Simulation summary

Compound, Symmetry, System, Theory, Remark, Result
ordered Ba0.5Sr0.5TlI3, R3, "neutral vacant I site (VI) (site 1 of 2), 30-atom supercell", WC, -, total magnetic moment per cell 1 μB; maximum site-projected spin moment 0.059 μB
K3AlO3, C2/m, "Pb substituting for Al, 1 in 4", HLE17, -, total magnetic moment per cell 1 μB; maximum site-projected spin moment 0.238 μB
Na2AcYS4, P2/m, "P substituting for S (next to 2 Ac, 3 Na and 1 Y), 1 in 16", DFT (r2SCAN), -, total magnetic moment per cell 1 μB
InKP, C2/m, "neutral vacant In site (VIn), 36-atom supercell", DFT-PBEsol, doubtful, total magnetic moment per cell 0.476 μB; maximum site-projected spin moment 0.111 μB
GaAl5As2Sb4, P3m1, "Mg substituting for Ga, 1 in 4", DFT (r2SCAN), "doubtful: the moment doesn't fit the electron count, so bands are partly filled on this k-mesh", total magnetic moment per cell 0.556 μB; maximum site-projected spin moment 0.065 μB
CrIn2S6Sc, R3, "neutral Li interstitial (Li_i), 40-atom supercell", BLYP, "doubtful: the moment doesn't fit the electron count, so bands are partly filled on this k-mesh", total magnetic moment per cell 12.83 μB; maximum site-projected spin moment 2.897 μB
Mn3O6W, R-3, "neutral vacant W site (VW) (site 2 of 2), 40-atom supercell", DFT-PBEsol, not the ground state, total magnetic moment per cell 53.99 μB; maximum site-projected spin moment 3.985 μB
Na2SO3, P-3, "neutral Na-on-S antisite, 36-atom cell", HLE16, -, total magnetic moment per cell 3 μB; maximum site-projected spin moment 0.931 μB
Al2B3Ga3P8, P222, "neutral vacant P site (VP) (next to 1 B), 32-atom supercell", r2SCAN+D3(BJ), -, total magnetic moment per cell 0.965 μB; maximum site-projected spin moment 0.152 μB
Cu3TaS3Te, R3m, "neutral Ta interstitial, 32-atom cell", r2SCAN+D3(BJ)-ATM, -, total magnetic moment per cell 1 μB; maximum site-projected spin moment 0.361 μB
Ti3Pt2Zn, Pmma, "V substituting for Ti (next to 4 Pt, 4 Ti and 4 Zn), 1 in 12", DFT (r2SCAN), doubtful, total magnetic moment per cell 8.787 μB
ordered Mg0.5Zn1.5SiO4, C2, "neutral vacant Zn site (VZn) (site 2 of 2), 28-atom supercell", DFT (r2SCAN), -, total magnetic moment per cell 2 μB; maximum site-projected spin moment 0.293 μB
GeH2S, Cm, "neutral S-on-Ge antisite defect (SGe), 36-atom supercell", r2SCAN+rVV10, -, total magnetic moment per cell 2 μB; maximum site-projected spin moment 0.516 μB
Br6CdCsSc, P312, "neutral vacant Br site (VBr), 27-atom supercell", DFT-PBEsol, "doubtful: the moment doesn't fit the electron count, so bands are partly filled on this k-mesh", total magnetic moment per cell 0.750 μB; maximum site-projected spin moment 0.182 μB
ordered In0.875Ga0.125As0.125Sb0.875, P1, "neutral vacant In site (VIn) (site 5 of 7), 48-atom supercell", DFT (r2SCAN), "doubtful: the moment doesn't fit the electron count, so bands are partly filled on this k-mesh", total magnetic moment per cell 0.624 μB; maximum site-projected spin moment 0.060 μB
Sr3CaO4, Pm-3m, "N substituting for O (next to 6 Sr), 1 in 16", r2SCAN+D4, -, total magnetic moment per cell 1 μB; maximum site-projected spin moment 0.805 μB
K2PtCl6-type rubidium hafnium chloride, -, "Sc-for-Hf substitution (ScHf), 1-in-4 replacement", r2SCAN+D3(BJ)-ATM, doubtful, total magnetic moment per cell 0.500 μB; maximum site-projected spin moment 0.053 μB
CuC2N3, Cmcm, "Co substituting for Cu, 1 in 8", r2SCAN+D3(BJ), -, total magnetic moment per cell 2 μB; maximum site-projected spin moment 1.688 μB
CuKS, P63/mmc, "Ba-for-K substitution (BaK), 1-in-8 replacement", r2SCAN+D3(BJ), "doubtful: the moment doesn't fit the electron count, so bands are partly filled on this k-mesh", total magnetic moment per cell 0.557 μB; maximum site-projected spin moment 0.096 μB
HfMgO7Ti2, C2, "neutral vacant Ti site (VTi), 33-atom supercell", DFT (r2SCAN), -, total magnetic moment per cell 4 μB; maximum site-projected spin moment 0.998 μB
gahnite (zinc aluminate), -, "Pd-for-Al substitution (PdAl), 1-in-8 replacement", DFT (r2SCAN), -, total magnetic moment per cell 1 μB; maximum site-projected spin moment 0.577 μB
ordered Sc0.4In0.2Al0.4N, I4mm, "Ti-for-Sc substitution (TiSc) (site 2 of 2), 1-in-10 replacement", DFT-PBEsol, doubtful, total magnetic moment per cell 0.330 μB; maximum site-projected spin moment 0.117 μB
cesium iodate (CsIO3), Pmn21, "Ge-for-I substitution (GeI), 1-in-6 replacement", DFT (r2SCAN), -, total magnetic moment per cell 1 μB; maximum site-projected spin moment 0.236 μB
ordered Cs0.4Li0.6I, C2/m, "Te-for-I substitution (TeI) (3-fold site), doped with 20% tellurium", r2SCAN+D4, -, total magnetic moment per cell 1 μB; maximum site-projected spin moment 0.490 μB
double perovskite BiCs2F6Na, -, "neutral H interstitial (H_i), 30-atom supercell", DFT (r2SCAN), -, total magnetic moment per cell 0.997 μB; maximum site-projected spin moment 0.396 μB
BiCa2O6Sb, R-3, "W-for-Sb substitution (WSb), 1-in-4 replacement", HLE17, -, total magnetic moment per cell 1.009 μB; maximum site-projected spin moment 0.745 μB
chalcopyrite cadmium tin arsenide, -, "Fe-for-Cd substitution (FeCd), 1-in-8 replacement", GAM, -, total magnetic moment per cell 4.073 μB; maximum site-projected spin moment 3.250 μB
Cs2Al2P2O9, P-1, "neutral P vacancy, 45-atom cell", PBEsol+SOC, -, total magnetic moment per cell 1.001 μB; maximum site-projected spin moment 0.458 μB; maximum on-site orbital magnetic moment (absolute value) 0.005 μB
Sr2AlNbO6, Fm-3m, "Pd substituting for Nb, 1 in 4", DFT (LDA), doubtful, total magnetic moment per cell 0.406 μB; maximum site-projected spin moment 0.076 μB
AgNCO, Cmcm, "Fe substituting for Ag, 1 in 8", rVV10, -, total magnetic moment per cell 3 μB; maximum site-projected spin moment 2.703 μB
AgCa2O8Rh3, R3m, "neutral vacant Ca site (VCa) (6-fold site), 56-atom supercell", HSE12s, -, total magnetic moment per cell 2 μB; maximum site-projected spin moment 0.647 μB
ramsdellite titanium dioxide, -, "W-for-Ti substitution (WTi), 1-in-8 replacement", SOGGA11, "doubtful: the moment doesn't fit the electron count, so bands are partly filled on this k-mesh", total magnetic moment per cell 1.519 μB; maximum site-projected spin moment 0.355 μB